{"compound": "tetragonal Ni2PtW", "space_group": "I-4m2", "method": "vdW-DF-C09", "electronic DOS in a window of about ±0.2 eV centered on the Fermi energy [states/eV per atom]": 0.668, "average vF [10⁵ m/s]": 3.154}
{"compound": "rhombohedral Bi2LiK2Rb3", "space_group": "R-3m", "method": "mBEEF", "calculated energy band gap [eV]": 0.59}
{"compound": "rhombohedral ordered Mg0.25Zn0.75Rh(11-20)", "space_group": "R-3m", "system": "4.2 Å film", "method": "r2SCAN meta-GGA", "workfunction [eV]": 4.52}
{"compound": "cubic IrMnCrSi", "space_group": "F-43m", "system": "Sn incorporated on the Si sublattice, 1 in 8", "method": "r2SCAN meta-GGA", "electronic DOS in a window of about ±0.4 eV centered on the Fermi energy [states/eV per atom]": 0.362, "DOS spin polarization near EF [%]": 53.93, "net spin magnetisation per cell [μB]": 64, "maximum local spin moment [μB]": 4.004}
{"compound": "monoclinic Ga2SSeTe(010)", "space_group": "Cc", "system": "10.3 Å film", "method": "DFT-LDA", "remark": "doubtful: it includes the strain energy of another functional's geometry", "surface energy per unit area [J/m²]": 0.66}
{"compound": "rhombohedral VZnLa2O6(11-20)", "space_group": "R-3", "system": "5.6 Å film", "method": "DFT-LDA", "ionization potential (IP) [eV]": 3.48}
{"compound": "orthorhombic NiMoP", "space_group": "Pnma", "method": "PBEsol+DMFT", "largest screened d-shell local moment in the paramagnetic phase [μB]": 0.197, "largest instantaneous d-shell moment m_inst [μB]": 1.769, "m*/m_band": 1.195}
{"compound": "CuAl2O4", "space_group": "Fddd", "system": "Ni substituting for Cu, 1 in 4", "method": "PBEsol+DMFT", "largest screened d-shell local moment in the paramagnetic phase [μB]": 1.910, "largest instantaneous d-shell moment m_inst [μB]": 1.934}
{"compound": "monoclinic Ni2Ti3Zr2", "space_group": "C2/m", "system": "Co incorporated on the Ni sublattice, 1 in 8", "method": "r2SCAN meta-GGA", "ΔE_sub [eV]": 0.20}
{"compound": "triclinic Al2GaPSb2", "space_group": "P1", "system": "neutral Al vacancy (site 4 of 4), 24-atom cell, from the pure elements", "method": "PET-OMat-S (machine-learned potential)", "defect formation energy [eV]": 2.61}
{"compound": "orthorhombic HgBa2Sb2", "space_group": "Cmc2_1", "system": "neutral Sb vacancy (6-fold site), 30-atom cell, from the pure elements", "method": "SevenNet-l3i5 (machine-learned potential)", "defect formation energy [eV]": 1.04}
{"compound": "tetragonal Ga2Ca2Sr(101)", "space_group": "P4/mbm", "system": "7.7 Å film", "method": "HSE06 hybrid DFT", "remark": "doubtful: it includes the strain energy of another functional's geometry", "surface energy per unit area [J/m²]": 0.63}
{"compound": "orthorhombic MgBa2As2(100)", "space_group": "Cmc2_1", "system": "6.8 Å film", "method": "HSE12s", "calculated direct band gap [eV]": 0.550}
{"compound": "TaNb4CN4", "space_group": "I4mm", "system": "(110) surface, 4.4 Å film", "method": "HSEsol", "remark": "doubtful: it includes the strain energy of another functional's geometry", "surface energy per unit area [J/m²]": 1.58}
{"compound": "triclinic ZnHg5SeTe5", "space_group": "P1", "system": "Br incorporated on the Te sublattice (site 2 of 5), 1 in 15", "method": "SOGGA", "calculated HOMO-LUMO energy gap ΔEHL [eV]": 0.000}
{"compound": "monoclinic Sc4PSe2S", "space_group": "P2/m", "system": "neutral Se vacancy (site 2 of 2), 32-atom cell", "method": "HSE06 hybrid DFT", "electronic DOS in a window of about ±0.4 eV centered on the Fermi energy [states/eV per atom]": 0.365}
{"compound": "tetragonal AlPdBaSi2", "space_group": "I-4m2", "system": "Rb incorporated on the Ba sublattice, 1 in 5", "method": "r2SCAN meta-GGA", "ΔE_sub [eV]": 2.12}
{"compound": "hexagonal Ga6Rh4Sr", "space_group": "P-6m2", "system": "neutral interstitial Ga, 33-atom cell", "method": "DFT (PBEsol)", "maximum host-atom displacement Δr_max [angstrom]": 1.825}
{"compound": "monoclinic TiInTlF6(010)", "space_group": "Cm", "system": "6.0 Å film", "method": "DFT (PBEsol)", "ionization potential (IP) [eV]": 6.09}
{"compound": "trigonal NbTa4CN4", "space_group": "P3m1", "system": "neutral Ta vacancy (site 2 of 4), 40-atom cell", "method": "DFT (PBEsol)", "electronic DOS in a window of about ±0.4 eV centered on the Fermi energy [states/eV per atom]": 0.354}
{"compound": "BaMg2Bi2", "space_group": "I4/mmm", "system": "neutral Ba vacancy, 45-atom cell", "method": "HSE06 hybrid DFT", "calculated maximum gap around the Fermi energy [eV]": 0.467}
{"compound": "PdAuIn", "space_group": "R-3m", "method": "SevenNet-0 (machine-learned potential)", "E_form [eV atom⁻¹]": -0.33}
{"compound": "Sn2ZrHfS8", "system": "(100)-cut slab, about 12 Å thick, with Se for the outermost S", "method": "HSE06 hybrid DFT", "CBM depth below vacuum [eV]": 5.19}
{"compound": "rhombohedral AlCrF6(11-20)", "space_group": "R-3", "system": "7.4 Å film", "method": "SevenNet-0 (machine-learned potential)", "surface energy per unit area [J/m²]": 0.82}